Calculated properties

tetragonal CoHf4Si [#97] by r2SCAN → magnitude of the spin contribution to the cobalt magnetic moment in the presence of SOC 1.18 Bohr magnetons
monoclinic O5PW [#15] by r2SCAN+U → shear modulus of elasticity 60.7 GPa, modulus of elasticity 146 GPa, lateral contraction ratio ν 0.20, ρ 5.68 g/cm3, bulk modulus B 49.1 GPa, elastic anisotropy (universal index) 5.2
Ti4GaSiC2 [P-6m2] by r2SCAN → bulk elastic modulus 162 GPa
tetragonal As4La2Rh3Ru [#115] by r2SCAN → heat of formation -1.02 eV atom⁻¹